Calculated properties

With r2SCAN, we obtain for the Mössbauer hyperfine parameters of 189Os in ytterbium zinc osmium oxide (Yb2ZnOsO6) [C2/m, no. 12] an Os quadrupole coupling constant of -2.96 mm/s, a principal component of the electric field gradient at the osmium site of -4.16 ×10²¹ V/m² and a (V_xx − V_yy)/V_zz at the Os site of 0.95.
With r²SCAN+rVV10, we obtain for the Mössbauer hyperfine parameters of 189Os in osmium tetracarbonyl dichloride [C2/c, no. 15] an Os quadrupole coupling constant of -11.30 mm/s, a principal component of the electric field gradient at the osmium site of -15.9 ×10²¹ V/m² and a (V_xx − V_yy)/V_zz at the Os site of 0.20.
With r²SCAN+rVV10, we obtain for the Mössbauer hyperfine parameters of 189Os in OsBr6Cl [C2/c, no. 15] an Os quadrupole coupling constant of 14.22 mm/s, a principal component of the electric field gradient at the osmium site of 20.0 ×10²¹ V/m² and a (V_xx − V_yy)/V_zz at the Os site of 0.12.
Calculations on the 189Os Mössbauer spectrum of Ba3OsN3 [P63/m] with r2SCAN yield an Os quadrupole coupling constant of 22.18 mm/s, a principal component of the electric field gradient at the osmium site of 31.1 ×10²¹ V/m² and a (V_xx − V_yy)/V_zz at the Os site of 0.00.
With r2SCAN, we obtain for the Mössbauer hyperfine parameters of 189Os in potassium osmium cadmium hydride (K2OsCdH6) [P-3m1, no. 164] an Os quadrupole coupling constant of 13.19 mm/s, a principal component of the electric field gradient at the osmium site of 18.5 ×10²¹ V/m² and a (V_xx − V_yy)/V_zz at the Os site of 0.00.
With r2SCAN, we obtain for the Mössbauer hyperfine parameters of 189Os in thallium uranium osmium oxide (Tl2U3OsO12) [Cm, no. 8] an Os quadrupole coupling constant of 0.97 mm/s, a principal component of the electric field gradient at the osmium site of 1.37 ×10²¹ V/m² and a (V_xx − V_yy)/V_zz at the Os site of 0.59.
With r2SCAN, we obtain for the Mössbauer hyperfine parameters of 189Os in potassium nickel osmium oxide (KNiOs2O8) [C2/m, no. 12] an Os quadrupole coupling constant of -7.63 mm/s, a principal component of the electric field gradient at the osmium site of -10.7 ×10²¹ V/m² and a (V_xx − V_yy)/V_zz at the Os site of 0.51.
Calculations on the Mössbauer hyperfine parameters of 189Os in thorium osmium germanide (ThOs2Ge2) [I4/mmm, no. 139] with r2SCAN yield an Os quadrupole coupling constant of 3.96 mm/s, a principal component of the electric field gradient at the osmium site of 5.55 ×10²¹ V/m² and a (V_xx − V_yy)/V_zz at the Os site of 0.00.